Calculated properties

| Crystal | Space group | System | Theory | Remark | Result |
|---|---|---|---|---|---|
| In2Te5 | I4/m, tetragonal | - | PBE | - | orientationally averaged effective hole mass (harmonic average) 0.456 m₀ |
| InTe | R3m, rhombohedral | atomically thin sheet, 3-layer stack | PBEsol+D3(BJ) | - | orientationally averaged effective hole mass (harmonic average) 0.866 m₀ |
| Ba4Zr2SnPbO12 | I4/mmm, tetragonal | - | r²SCAN | doubtful | orientationally averaged effective hole mass (harmonic average) 1.952 m₀ |
| ordered LiTa0.5Nb0.5O3 | R-3, rhombohedral | - | PBE | - | orientationally averaged effective hole mass (harmonic average) 1.832 m₀; Hill shear modulus 98.51 GPa; polycrystalline Young's modulus (Hill) 240.4 GPa; C11 264.5 GPa; C12 50.39 GPa; C13 97.88 GPa |
| ordered HfGe0.5Si0.5O4 | I-4, tetragonal | - | PBEsol | doubtful | orientationally averaged effective hole mass (harmonic average) 1.449 m₀ |
| Cs2Pb2Cl5F | Amm2, orthorhombic | - | PBE | - | orientationally averaged effective hole mass (harmonic average) 0.307 m₀; mixing enthalpy with respect to Amm2 CsPbF3 and Amm2 CsPbCl3 0.034 meV atom⁻¹ |
| Sc3B2Al3N8 | Pm | - | LDA | - | orientationally averaged effective hole mass (harmonic average) 1.440 m₀ |
| PbGe3STe2Se | Pm, monoclinic | - | rev-vdW-DF2 | doubtful | orientationally averaged effective hole mass (harmonic average) 0.727 m₀ |
| Ag4GeCS6 | Cm, monoclinic | - | PBE | doubtful | orientationally averaged effective hole mass (harmonic average) 0.706 m₀ |
| ordered W1.5Mo0.5S3O | Cm, monoclinic | - | PBE+D3(BJ) | - | orientationally averaged effective hole mass (harmonic average) 0.698 m₀; mixing enthalpy with respect to Imm2 W3MoS8 and Imm2 W3MoO8 57.44 meV atom⁻¹ |
| ordered AlTe0.375Se0.375S0.25 | Pm, monoclinic | - | PBE+D4 | - | orientationally averaged effective hole mass (harmonic average) 0.326 m₀ |
| ordered Cd0.25Mg0.5Zn0.25O | Amm2, orthorhombic | - | PBEsol | doubtful | orientationally averaged effective hole mass (harmonic average) 2.451 m₀ |
| ordered AlAs0.125P0.375Sb0.5 | R3m, rhombohedral | - | rSCAN | - | orientationally averaged effective hole mass (harmonic average) 0.240 m₀ |
| SnHfO3 | R-3 | sheet, 2 layers | LDA | - | orientationally averaged effective hole mass (harmonic average) 0.675 m₀ |
| BiSbSeTe2 | Pm, monoclinic | atomically thin sheet, 2-layer stack | r²SCAN+D3(BJ) | doubtful | orientationally averaged effective hole mass (harmonic average) 1.873 m₀ |
| Sn2S3Se | Cm | sheet, 2 layers | GLLB-SC | - | orientationally averaged effective hole mass (harmonic average) 0.469 m₀ |